First-principles data

- tetragonal BeZnS2 (space group P-4m2), uniaxial strain ∥ [001]: -1.5%: DFT (PBEsol) average volume per atom 16.5 Å³/atom
- LaSeO3F (space group P-1): r²SCAN+D4 orientationally averaged electronic relative permittivity εr,∞ 2.782, zero-frequency electronic refractive index (directional average) 1.668
- PbAg2Se2 (space group P-3m1): AK13 (remark: doubtful) harmonic mean of the directional hole effective masses 0.964 m₀
- monoclinic NaInSTe (space group Cc), lattice fixed to that of NaGaSTe: HSE06 hybrid DFT calculated smallest valence-to-conduction band gap at the same k-point 2.656 eV
- monoclinic Mg2ZnCdTe4 (space group Pm), +2.4% equibiaxial strain in (001): r2SCAN meta-GGA average volume per atom 33.7 Å³/atom
- rhombohedral FrTlI2 (space group R-3m): r2SCAN meta-GGA average volume per atom 52.4 Å³/atom
- Mo2Cu3Ag3 (space group Amm2), on the lattice of Mo2Ru3Ag3: BLYP density of states within about 0.2 eV of the Fermi energy 0.966 states/eV per atom
- trigonal CsYW2O8 (space group P-3m1): PET-MAD-S 1.6 (machine-learned potential) lowest optical phonon frequency at Γ (imaginary shown as negative) 30.22 cm⁻¹
- Sc4AsS4 (space group I4/m): TM density of states within about 0.2 eV of the Fermi energy 0.270 states/eV per atom
- NaGeO6I (space group P312), -2% biaxial strain in the (0001) plane: sX-LDA calculated smallest valence-to-conduction band gap at the same k-point 5.950 eV, strain-induced change in total energy 13.00 meV atom⁻¹, mean in-plane stress (negative in compression) -8.571 GPa
- Cs2IrClBr5 (space group I4mm): PBEsol+SOC (remark: doubtful) density of states within about 0.2 eV of the Fermi energy 0.517 states/eV per atom, maximum site-projected spin moment 0.154 μ_B, maximum absolute local orbital moment 0.217 μ_B
- LiAlS2 (space group P-4m2): DFT (PBEsol) formation energy from the elements -1.27 eV per atom
- NaGeSb (space group P63mc), -1% biaxial strain in the (0001) plane: r²SCAN+SOC strain-induced change in total energy 1.500 meV atom⁻¹, mean in-plane stress (negative in compression) -0.887 GPa
- tetragonal SrCaTi2N4 (space group P4mm): r²SCAN+D3(BJ)-ATM formation energy from the elements -1.67 eV per atom
- monoclinic NbPtPd4 (space group P2/m): MACE-MPA-0 (machine-learned potential) average volume per atom 15.7 Å³/atom
- AuAlS2 (space group R-3m): DFT (PBEsol) orientationally averaged electronic relative permittivity εr,∞ 8.133, zero-frequency electronic refractive index (directional average) 2.852, refractive index difference ne − no 0.366
- orthorhombic InGaAl3As5 (space group Imm2): DFT-LDA calculated smallest valence-to-conduction band gap at the same k-point 1.007 eV
- CaRuNiSi2 (space group I-4m2): DFT-LDA average volume per atom 15.3 Å³/atom
- tetragonal CaZn2Al2 (space group I4/mmm): r2SCAN meta-GGA phonon resistivity ρph perpendicular to c at room temperature 7.876 μΩ-cm, phonon resistivity ρph parallel to c at room temperature 10.44 μΩ-cm, EPC constant λ 0.321, electron mean free path at room temperature 14.50 nm
- triclinic Sc2TaNbO8 (space group P-1): SevenNet-0+D3(BJ) (machine-learned potential) modulus of rigidity (Hill average) 81.83 GPa, VRH Young's modulus 215.5 GPa, Γ-point frequency of the computational cell's topmost phonon branch 804.4 cm⁻¹, VRH Poisson's ratio 0.317, speed of sound (longitudinal, polycrystalline) 7.359 km s⁻¹, vt (polycrystal) 3.809 km s⁻¹
- K2IBr3 (space group C2/m): DFT (PBEsol) orientationally averaged electronic relative permittivity εr,∞ 2.944, zero-frequency electronic refractive index (directional average) 1.716
- rhombohedral Ti3C (space group R-3c): r2SCAN meta-GGA formation energy from the elements -0.53 eV per atom
- orthorhombic KNa2CdH5 (space group Immm): AM05 harmonic mean of the directional hole effective masses 0.467 m₀
- NbW3 (space group Immm): r2SCAN meta-GGA theoretical density 16.33 g/cm3, mean nearest-neighbour distance 2.757 Å, lattice parameter a 3.196 Å, unit-cell parameter b 4.524 Å, lattice constant c 9.061 Å, minimum nearest-neighbour distance for W 2.753 Å